hexagonal GeO2, complex formed by a F dopant on an O site and an Y dopant on a Ge site, charge +1, spin 1/2, about C1 symmetry, nucleus: F with 1 Ge at 1.82 Å and 1 Y at 2.19 Å, part of the defect, 2.94 Å from the atom with the most spin by HSE06 (remark: in a test radical the isotropic part was over 25% off the all-electron value) => principal ¹⁹F hyperfine value (smallest in size) 0.06 MHz, principal ¹⁹F hyperfine value (middle in size) -6.16 MHz, principal ¹⁹F hyperfine value (largest in size) -6.75 MHz, core-polarization part of the isotropic ¹⁹F hyperfine coupling 0.14 MHz